DFT results

formula & symmetry & system & method & result \\
\hline
CoPt$_{2}$Ni$_{2}$ & R3m & - & SOGGA & density of electronic states g(E) within roughly 0.4 eV on either side of the Fermi level 1.364 states/eV per atom; spin polarization near E$_{F}$ -56.33 %; max. atomic spin moment m$_{s}$ 1.884 μB \\
Ag$_{6}$InAu & Pmm2 & - & HSE06 & density of electronic states g(E) within roughly 0.4 eV on either side of the Fermi level 0.241 states/eV per atom \\
MgMnPd$_{6}$ & I4mm & neutral vacancy on the Mg sublattice ($\mathrm{V_{Mg}}$), periodic cell with 32 atoms & r2SCAN & density of electronic states g(E) within roughly 0.4 eV on either side of the Fermi level 0.762 states/eV per atom; spin polarization near E$_{F}$ -12.24 %; max. atomic spin moment m$_{s}$ 4.307 μB \\
Cu3Au-type PtNi$_{3}$ & - & Rh-for-Ni substitution ($\mathrm{Rh_{Ni}}$), 1 in every 24 substituted & PBEsol & density of electronic states g(E) within roughly 0.4 eV on either side of the Fermi level 1.506 states/eV per atom; spin polarization near E$_{F}$ -46.84 %; M$_{tot}$ per cell 19.27 μB; max. atomic spin moment m$_{s}$ 0.760 μB \\